According to HSE06 on r2SCAN+rVV10 geometries, an α-PbO2-type (TiO2)_8 cell with 1 × Pb_Ti and 1 × V_O (fully optimized lattice, most stable atomic arrangement found) (remark: the same calculation in r2SCAN+rVV10 missed its lab check; the rutile cell is partly reconstructed; the α-PbO2-type cell is partly reconstructed; these methods wrongly put other TiO2 phases below rutile; the α-PbO2-type cell's phonons weren't tested) has a relative phase energy E − E(rutile) of -55.0 meV per formula unit.
According to HSE06 on r2SCAN+rVV10 geometries, anatase TiO2 with 1 Y for Ti and 1 V for Ti in 8 formula units (lowest arrangement found, stress-free) (remark: the same calculation in r2SCAN+rVV10 missed its lab check; functionals give different forms of the rutile cell; these methods wrongly put other TiO2 phases below rutile) has a relative phase energy E − E(rutile) of -87.7 meV per formula unit.